DFT results

| compound | symmetry | system | theory | result |
|---|---|---|---|---|
| BeZn3Se4 | P-43m | - | DFT-LDA | hole mass (harmonic mean over directions) 0.286 m_e |
| Ag2SnSe3 | Cmc2_1, orthorhombic | -1.5% isotropic strain within the (001) plane | DFT (PBEsol) | volume 26.6 Å³ per atom |
| Mn3Pb | P4mm | - | mBEEF | magnetic moment 0.00 μB per atom |
| TaVAl6 | Cmmm, orthorhombic | -2% isotropic strain within the (010) plane | DFT (PBEsol) | volume 14.6 Å³ per atom |